Calculated properties

formula	system	theory	remark	result
amorphous 1:3:2 indium-gallium-zinc oxide	Ga atom (bonded to 4 O; 3.96 Å from the defect) at an O vacancy holding one H (charge -1; as H on metal; the missing O was bonded to 2 In, 1 Ga and 1 Zn; nearest metals Ga at 1.8 Å, In at 1.9 Å, Zn at 2.6 Å, In at 3.0 Å and Ga at 3.6 Å)	LAK on r2SCAN geometries	such values missed their lab check; a learned potential made the glass; it may ionize in a larger cell; metals trap two of the electrons, and in HSE06 such forms are almost never as stable as charge +1	⁷¹Ga QCC (C_Q) -20.6 MHz
unsupported 6-cation-layer HfO2 (100) slab cleaved from the monoclinic P21/c phase	each surface carrying 2 added NH3 per 27 Å²	r2SCAN+rVV10	not checked against measurements	tensile (+) or compressive (−) surface stress along the cell's 5.18 Å axis -0.48 N/m; surface stress σs perpendicular to the 5.18 Å cell vector (negative if compressive) 0.30 N/m; magnitude of the surface shear stress along the 5.18 Å cell edge 0.01 N/m